| Crystal | Space group | System | Functional | Remark | Result |
|---|---|---|---|---|---|
| tetragonal (P42/nmc) ZrO2 with Sb on 6.25% of the cation sites and compensating vacancies on 1.56% of the O sites | - | stress-free, one quasi-random Zr30Sb2O63 cell | r²SCAN+rVV10 | - | mean Bader net atomic charge on antimony 2.01 e; mean Bader net atomic charge on zirconium 2.69 e; mean Bader net atomic charge on oxygen -1.35 e |
| NH3-induced splitting of Si(OH)2F-OSiH3 (SiO2 model cluster) at its Si–O bond under aqueous conditions | - | extra explicit waters: 3, etchant: 1 M, mechanism: associative | r²SCAN-D4/SMD//B3LYP-D4 | this method missed its lab check | relative Gibbs energy of the pre-reactive complex (25 °C, separated reactants as zero) 1.4 kJ mol⁻¹; G(TS1) − G(separated reactants) for Si–N formation at 25 °C 37.8 kJ mol⁻¹; G_rel of the 1st intermediate (adduct, T = 25 °C, referenced to separated reactants) 13.7 kJ mol⁻¹; G(TS2) − ΣG(isolated reactants) for the Si–O bond-forming step at 25 °C 58.5 kJ mol⁻¹; relative free energy at 25 °C of the adduct formed as the second intermediate, with the sum of the isolated reactants set to zero 55.2 kJ mol⁻¹; relative free energy of TS3 (3 H transfers, 25 °C, isolated reactants = 0) 78.4 kJ mol⁻¹ |
| gaseous ZnMe2(C2H4) | - | - | PBE0-D3(BJ) | - | shortest center-to-ligand Zn-C distance 1.931 Å; maximum centre–ligand Zn–C bond distance 3.222 Å; intrinsic atomic orbital (IAO) charge of the central Zn atom 1.19 e; Bader partial charge on the Zn centre 0.82 e |
| initially bare monoclinic ZrO2(-111), after adsorbing 1.5 HBr per nm² | - | reaction HBr(g) → HBr(surface, split or whole), 1.33 nm² cell | rev-vdW-DF2//r²SCAN+rVV10 | not checked against measurements | coverage-averaged reaction energy, 0 → this coverage -1.95 eV; mean ΔE_rxn from 0.8 nm⁻² up to this coverage -1.94 eV |
| 0.25 ML O(fcc)/Ir(111)-(2×2) | - | C atom (in C2H5Ga; bonded to 2 H, C and Ga) of reacted GaEt3 (split into C2H5Ga (on Ir and O), C2H5 (on O) and C2H5 (on Ir)), coverage 0.98 × 10¹⁴ cm⁻² | PBEsol ΔSCF on r²SCAN+rVV10 geometries | its lab check passed, but had no case like this; other products may be lower | carbon 1s electron binding energy below the Fermi level after calibration against a single experimental peak 283.63 eV |
| a-In-Ga-O (cation ratio In:Ga = 1:1) | - | O atom (of those within 4 Å) whose 1s level changes most at an O vacancy (charge 0) | r²SCAN with half a core hole | such values missed their lab check; a learned potential made the glass; some sites may ionize in a larger cell; some sites aren't minima in HSE06; some sites include a lasting rearrangement of the glass | change in centroid energy of an atom's O K-edge absorption on introducing the defect, average of 16 sites -0.13 eV; O K-edge XANES centroid shift vs. the same atom without the defect (min of 16 sites) -0.69 eV; defect-induced shift of the O K-edge XAS centroid for the same atom (highest of 16 sites) 0.24 eV; 1σ spread in the O K-edge centroid shift across 16 sites 0.23 eV |
| O substituting for one Si atom at a depth of 3.2 Å in Si-terminated Mo3Si(110) | - | relaxed O position: off-site | r²SCAN+rVV10 on rescaled rev-vdW-DF2 geometries | the same calculation in rev-vdW-DF2 missed its lab check on pure metals | substitution energy ΔE_sub (O reservoir: H2O gas minus H2, Si reservoir: solid Si) 4.12 eV |
| isolated neutral Ne–Ga atom pair | - | energies in the center-of-mass system, classical scattering by the repulsive branch of the lowest state identified | scalar-relativistic PBE0 | not checked against measurements | elastic momentum-transfer cross section Q_m at 100 eV 2.69 Å²; elastic momentum-transfer cross section Q_m at 300 eV 1.59 Å²; elastic momentum-transfer cross section Q_m at 1000 eV 0.744 Å²; elastic momentum-transfer cross section Q_m at 3000 eV 0.339 Å² |
| Mo(CO)6 adsorbed on amorphous SiO2 with 2.1 OSiMe3 and 2.1 OH per nm² | - | coverage 0.69 per nm², intact | ωB97M-V//r²SCAN+rVV10 | not checked against measurements; one small patch, and a learned potential made the glass; the surface is metastable, as it has a lower form | adsorption energy, negative when adsorption is favourable -0.75 eV |
| Si-C bond-breaking step in wet etching of low-k SiCOH (modeled by the Si(CH3)3-CH3 cluster) by aqueous OH⁻ | - | 3 more waters included explicitly, 1 mol dm⁻³ etchant, proceeds directly with no adduct | PBE0-D3(BJ)/SMD//B3LYP-D4 | this method missed its lab check; the change with temperature is unreliable; B3LYP-D4 and ωB97M-V disagree, so the saddle may be misplaced | log10 of the reaction rate per bond in 1/s from the Eyring equation at 80 °C with 1 M etchant -15.8 |
| amorphous In-Ga-Zn oxide (In:Ga:Zn = 2:1:2) | - | In atom (bonded to 6 O; 3.94 Å from the defect) at interstitial H (charge -1; as H on metal; nearest metals In at 1.9 Å, In at 2.0 Å, Zn at 3.1 Å, Zn at 3.2 Å and In at 3.3 Å) | r2SCAN | not checked against measurements; a learned potential made the glass; the structure isn't a minimum in HSE06; usually not the lowest form at this charge; without the cell's charged background, about 0.2 eV higher per unit of positive charge; with the core hole its sign may differ | initial-state In 1s binding energy relative to the average for indium in the defect-free film 0.41 eV; change in the atom's initial-state In 1s binding energy on introducing the defect 0.06 eV |
| chlorine-doped In2O3 (Ia-3) containing 9.5×10²⁰ cm⁻³ of substitutional Cl_O (2.08% of that sublattice) | - | non-SOC calculation, ordered array of neutral impurities, host at its undoped r2SCAN lattice constants | TASK on r²SCAN geometries | not checked against measurements | electron Fermi energy referenced to the conduction band edge 1.106 eV |
| gaseous RhCp(NCMe) | - | name: (acetonitrile)(cyclopentadienyl)rhodium | ωB97X-D3(BJ) | - | Rh partial atomic charge (Hirshfeld) 0.14 e; Hirshfeld fragment charge of Cp -0.27 e; Hirshfeld charge on the acetonitrile ligand 0.13 e; Hirshfeld spin population on the Rh atom 1.54; Hirshfeld spin density on the cyclopentadienyl ligand 0.36; Hirshfeld spin population on the acetonitrile ligand 0.10 |
| wurtzite GaN with Mg on 8.33% of the cation sites and Ti on 8.33% of the cation sites | - | stress-free, one quasi-random Ga40Mg4Ti4N48 cell, single domain | r²SCAN+rVV10 | - | frozen-ion piezoelectric constant e33 -0.88 C/m²; relaxed-ion minus clamped-ion piezoelectric constant e33 1.87 C/m²; clamped-ion elastic stiffness C33 430 GPa |
| a-In-Ga-O (cation ratio In:Ga = 2:1) | - | In atom (bonded to 6 O; 3.57 Å from the defect) at an O vacancy holding one H (charge +1; as H on metal; the missing O was bonded to 2 In and 1 Ga; nearest metals Ga at 1.9 Å, In at 2.0 Å, In at 2.1 Å, Ga at 3.4 Å and In at 3.6 Å) | r2SCAN | such values missed their lab check, which had only other elements; a learned potential made the glass; the sign means little, as η is near 1 | ¹¹⁵In quadrupolar coupling constant C_Q -161 MHz; EFG asymmetry parameter η 0.90 |
| non-crystalline Ru50Ta50 | - | spin polarization off, neighbour list from summed covalent radii with a 0.45 Å margin | r2SCAN | a learned potential made the glass | N_Ru-Ru (mean coordination number) 4.97; average first-shell coordination of Ru by Ta 7.19; average first-shell coordination of Ta by Ru 7.19; N_Ta-Ta (mean coordination number) 6.87 |
| La-doped wurtzite GaN with La on 33.3% of cation sites | - | (0001) layer biaxially strained by 0%, one Ga32La16N48 quasirandom cell, no configurational averaging | LDA | not checked against measurements | ε_11^S (static, ⊥ c) 18.70; static k value along c at fixed strain 20.69 |
| gaseous Mo(CO)3⁺ | - | cation of: tricarbonylmolybdenum | ωB97M-V//ωB97X-D3(BJ) | - | ground-state multiplicity 2 |
| Ru(0001) (clean surface) | - | Si atom (in Cl2Si; bonded to 2 Cl, and to 3 Ru of the surface) of reacted SiHCl3 (split into Cl2Si (on Ru), H (on Ru) and Cl (on Ru)), coverage 0.99 × 10¹⁴ cm⁻² | RPBE ΔSCF on r²SCAN+rVV10 geometries | its lab check passed, but had no case like this; other products may be lower | silicon 2p3/2 electron binding energy below the Fermi level after calibration against a single experimental peak 100.14 eV |
| H2(ads) → 2 H(ads) on Rh(111) covered with 3.0 CH2CHCH2 nm⁻² | - | surface cell area 1.01 nm² | harmonic transition-state theory on optB88-vdW//rev-vdW-DF2 | the same calculation in rev-vdW-DF2 missed its lab check on clean surfaces' barriers | lg(k_rev/s⁻¹) at 300 °C, site-normalised, unit coverages 7.9; base-10 logarithm of the reaction probability per incident gas molecule at 300 °C, if not blocked by the layer -0.2 |
| isolated neutral Li–Na atom pair | - | ΔE = E_pair − ΣE_atom, lowest electronic state identified | scalar-relativistic CCSD(T) | not checked against measurements | interaction energy ΔE_int at 2 Å 0.021 eV; interaction energy ΔE_int at 2.2 Å -0.399 eV; interaction energy ΔE_int at 2.4 Å -0.666 eV |
| hexagonal La2O3 | P-3m1 | interstitial O next to interstitial O, in its lowest form at each charge | HSE06 | not checked against measurements | (-2/-4) charge transition level above the VBM at -1.5% hydrostatic volume change 2.098 eV; (-2/-4) charge transition level above the VBM at +1.5% hydrostatic volume change 2.007 eV; Fermi level above E_V at which the stable charge state changes between -2 and -4, with -2% biaxial strain in the (001) plane 2.047 eV; Fermi level above E_V at which the stable charge state changes between -2 and -4, with +2% biaxial strain in the (001) plane 1.942 eV; ε(-2/-4) − E_VBM for the lowest-energy orientation under [100] uniaxial stress at -1% strain 1.991 eV; ε(-2/-4) − E_VBM for the lowest-energy orientation under [100] uniaxial stress at +1% strain 2.023 eV |
| cubic cobalt disilicide (CoSi2) | Fm-3m, no. 225 | Li substituting for Co | optB86b-vdW on r²SCAN geometries | not checked against measurements | solution energy of Li relative to bulk Li and bulk Co 2.32 eV |
| Co(0001) (clean surface) | - | Hf atom (in Cl3Hf; bonded to 3 Cl, and to 2 Co of the surface) of the adsorbed product of the step HfCl4 → HfCl3* + Cl*, coverage 1.19 × 10¹⁴ cm⁻² | r²SCAN on r²SCAN+rVV10 geometries | the product may have lower forms | initial-state Bader charge of Hf (no core hole) 2.00 e; Q_Bader of Hf (final state, incl. core-hole charge) 1.68 e; ground-state local spin moment of Hf -0.30 Bohr magnetons; μ_spin(Hf) with the core hole -0.41 Bohr magnetons; adsorbate Bader electron gain in the core-hole state (overstates charge transfer) 1.12 |